DFT (PBEsol) gives V3InO6 (R3) a volume of 11 Å3/atom.